Calculated properties

Crystal & Space group & Case & Functional & Remark & Result \\
\hline
alpha-alumina & R$\bar{3}$c & vanadium replacing Al, spin magnetic moments of 2 and 3 μB in charge states 0 and -1, respectively & HSE06 + one-dimensional multiphonon theory & such values missed their lab check badly, and real capture can be far faster & electron capture cross-section σ$_{n}$ at 300 K via direct multiphonon emission, defect charge q = 0 before capture 1.1e-20 cm²; electron capture cross-section σ$_{n}$ at 150 K via direct multiphonon emission, defect charge q = 0 before capture 1.1e-20 cm²; electron capture cross-section σ$_{n}$ at 450 K via direct multiphonon emission, defect charge q = 0 before capture 1.9e-20 cm²; nonradiative electron capture coefficient at 300 K, direct multiphonon emission, for a center initially in charge state 0 2e-13 cm³/s; E$_{a}$ of the electron capture cross section around 300 K, defect initially in charge state 0 0.02 eV \\
diamond cubic silicon & Fd$\bar{3}$m & defect pair of a B substitutional and C in an interstitial position, spin magnetic moments of 0 and 1 μB in charge states +1 and 0, respectively & HSE06 + one-dimensional multiphonon theory & one vibration describes it poorly; from an extrapolated curve; other routes probably dominate; such values missed their lab check badly, and real capture can be far faster & electron capture cross-section σ$_{n}$ at 300 K via direct multiphonon emission, defect charge q = +1 before capture 6.1e-21 cm²; electron capture cross-section σ$_{n}$ at 450 K via direct multiphonon emission, defect charge q = +1 before capture 1.6e-18 cm²; nonradiative electron capture coefficient at 300 K, direct multiphonon emission, for a center initially in charge state +1 1.3e-13 cm³/s; E$_{a}$ of the electron capture cross section around 300 K, defect initially in charge state +1 0.44 eV \\
anatase titanium dioxide & I4$_{1}$/amd & Ti vacancy, net magnetization 1 μB (q = -1), 0 μB (q = -2), metastable geometry for q = -1 & HSE06 + one-dimensional multiphonon theory & one charge is never the lowest (negative U); the carrier changes its orbital on the way; the host also self-traps holes; from an extrapolated curve; near or past the s-wave limit, so it only shows fast capture; such values missed their lab check badly, and real capture can be far faster & direct MPE hole capture cross section at 300 K (initial charge -2) 1.2e-13 cm²; direct MPE hole capture cross section at 150 K (initial charge -2) 2.6e-13 cm²; direct MPE hole capture cross section at 450 K (initial charge -2) 7.7e-14 cm²; direct multiphonon hole capture coefficient at 300 K for the defect in charge state -2 1.2e-06 cm³/s; thermal activation energy of σ$_{p}$ near 300 K, hole capture by the defect in charge state -2 -0.03 eV \\
4H-silicon carbide & P6$_{3}$mc & defect pair of Al replacing Si and Al replacing Si, both defect sites at hexagonal (h) Si positions, net magnetization 1 μB in charge state -1 and 0 μB in charge state -2 & HISS + one-dimensional multiphonon theory with HSE06 coupling & the pair isn't bound at some charges; from an extrapolated curve; near or past the s-wave limit, so it only shows fast capture; such values missed their lab check badly, and real capture can be far faster & direct MPE hole capture cross section at 300 K (initial charge -2) 2.6e-14 cm² \\
HfZrO4 & Pc & W on Hf's site next to interstitial H, net spin 1 μB at charge +2 and 2 μB at charge +1, in a metastable form at charge +2 & HSE06 + one-dimensional multiphonon theory & the pair isn't bound at some charges; other routes probably dominate; such values missed their lab check badly, and real capture can be far faster & electron capture cross-section σ$_{n}$ at 300 K via direct multiphonon emission, defect charge q = +2 before capture 8.9e-22 cm²; electron capture cross-section σ$_{n}$ at 150 K via direct multiphonon emission, defect charge q = +2 before capture 4.8e-22 cm²; electron capture cross-section σ$_{n}$ at 450 K via direct multiphonon emission, defect charge q = +2 before capture 3.6e-21 cm²; nonradiative electron capture coefficient at 300 K, direct multiphonon emission, for a center initially in charge state +2 7.7e-15 cm³/s; E$_{a}$ of the electron capture cross section around 300 K, defect initially in charge state +2 0.06 eV \\
baddeleyite (zirconia) & - & N in an interstitial position, net magnetization 1 μB (q = +4), 0 μB (q = +3), metastable geometry for q = +4 & HISS + one-dimensional multiphonon theory with HSE06 coupling & one charge is never the lowest (negative U); the host also self-traps holes; the repulsion is overstated; such values missed their lab check badly, and real capture can be far faster & direct MPE hole capture cross section at 300 K (initial charge +3) 2.5e-22 cm² \\
monoclinic hafnium oxide & P2$_{1}$/c & defect pair of Nb replacing Hf and Si replacing Hf, spin magnetic moments of 0 and 1 μB in charge states +1 and 0, respectively & DD-r2SCAN + one-dimensional multiphonon theory with HSE06 coupling & from an extrapolated curve; other routes probably dominate; such values missed their lab check badly, and real capture can be far faster & electron capture cross-section σ$_{n}$ at 300 K via direct multiphonon emission, defect charge q = +1 before capture 4.8e-17 cm² \\
wurtzite gallium nitride & - & defect pair of Be replacing Ga and Ca replacing Ga, spin magnetic moments of 1 and 0 μB in charge states -1 and -2, respectively & r2SCAN + one-dimensional multiphonon theory with HSE06 coupling & the pair isn't bound at some charges; depends on where the coupling is taken; such values missed their lab check badly, and real capture can be far faster & electron capture cross-section σ$_{n}$ at 300 K via direct multiphonon emission, defect charge q = -1 before capture 2.8e-20 cm² \\